At the hybrid DFT (HSE06) level, GdAl23Ge6O48 [Pm, monoclinic] shows a computed band gap of 5.5 eV. According to PBE0, CsAg2I3 [Pnma, orthorhombic] has a computed band gap of 4.1 eV.